DFT results

Compound & Space group & System & Functional & Near-Fermi-level density of states (DOS, window half-width ≈ 0.4 eV) [states/eV per atom] \\
\hline
ZrNb2C3 & Immm & - & PBEsol & 0.316 \\
LaIrPdAs2 & P4/nmm, #129 & Sr_La, 1 of 8 replaced & BEEF-vdW & 0.508 \\